Simulation summary

[PBE] CsRb₃F₄ (space group No. 221): cell volume per atom = 25 Å³/atom
[PBE] MgZrCu2Sn2 (space group I-42d): cell volume per atom = 20 Å³/atom
[r2SCANh] YCuTe₂ (space group No. 156): cell volume per atom = 28 Å³/atom
[PBE] La₂Co₁₃Si₄ (space group No. 12): net magnetic moment μ = 0.7 μB/atom
[PBE] KMoSe₂ (space group No. 227): heat of formation = -0.5 eV atom⁻¹
[PBEsol+DMFT at 600 K with U = 6.8 eV] FeS (space group No. 155), u: 6.8, double counting: following, kelvin: 600: percentage of magnetic-ion-derived states at the poorer edge of the DMFT gap Eg, reported as 0 if Eg is zero or set by a wide band = 0.0 %
[r2SCAN] NaCoS2 (space group C2/c): theoretical density = 2.96 g/cm^3, signed distance to the hull of all other phases (positive above) = 150 meV/atom, cohesive energy (E_coh) = 3.61 eV atom⁻¹
[PBE] ScCo2RuB2 (space group Cmmm): cell volume per atom = 11 Å³/atom
[r2SCAN] B₂CS (space group No. 160): heat of formation = -0.1 eV atom⁻¹
[r2SCAN+U] Mn₂FeO₅(OH) (space group No. 4): largest site-resolved magnetic moment = 3.88 μ_B, net magnetization = 0.00 T, energy by which FM order is favored over the best competing order = -42 meV per magnetic atom
[HSEsol] Li4Ba3As4 (space group Immm): calculated Eg (direct) = 0.58 eV, theoretical density = 4.76 g/cm^3
[r2SCAN+rVV10] Li2PtAu (space group Fm-3m): calculated band gap = 0.0 eV
[r2SCAN+rVV10] Sr₃Fe₂O₄Cl₂ (space group No. 139): cell volume per atom = 16 Å³/atom
[HSEsol] LaBS₃ (space group No. 33): heat of formation = -1.5 eV atom⁻¹
[r2SCAN] HgCd(SCN)₄ (space group No. 82): bulk modulus B0 = 9 GPa
[r2SCAN] SrLuAlO4 (space group I4mm): cell volume per atom = 12 Å³/atom